Computed values

compound; space group; case; method; remark; result
monoclinic HfO2; -; interstitial H atom complexed with a F-on-O substitution, oxygen site having 3 hafnium neighbours, mean distance 2.08 Å, excess of spin-up over spin-down worth 0 μB at charge 0 and 1 μB at charge -1; r2SCAN + one-dimensional multiphonon theory with HSE06 coupling; "one charge is never the lowest (negative U); one charge would lose its carrier to a band; from an extrapolated curve; such values missed their lab check badly, and real capture can be far faster"; direct multiphonon capture cross-section at 300 K (electron capture at charge 0) 8e-19 cm²
hexagonal GaN; -; interstitial H atom complexed with a Ca-on-Ga substitution, total magnetization (μB): 1 for q = +1, 0 for q = 0; HISS + one-dimensional multiphonon theory with HSE06 coupling; such values missed their lab check badly, and real capture can be far faster; direct multiphonon capture cross-section at 300 K (hole capture at charge 0) 7.1e-15 cm²
4H-SiC; -; Sc-on-Si substitution, Si_k site, net magnetic moment 1 μB when the charge is 0 and 0 μB when it is -1; r2SCAN + one-dimensional multiphonon theory with HSE06 coupling; "from an extrapolated curve; near or past the s-wave limit, so it only shows fast capture; such values missed their lab check badly, and real capture can be far faster"; direct multiphonon capture cross-section at 300 K (hole capture at charge -1) 1.6e-13 cm²
beta-Si3N4; P6_3/m, No. 176; Bi-on-Si substitution, total magnetization (μB): 0 for q = -1, 1 for q = -2; HISS + one-dimensional multiphonon theory with HSE06 coupling; "it has rearranged away from the named sites; other routes probably dominate; such values missed their lab check badly, and real capture can be far faster"; direct multiphonon capture cross-section at 300 K (electron capture at charge -1) 1.9e-20 cm²